When La3BO3N2(100) surface (space group Pnma) (outermost layer O, subsurface O and O) is calculated with r2SCAN meta-GGA, the mean of the two principal surface stresses (tension positive) is 1.9 N/m.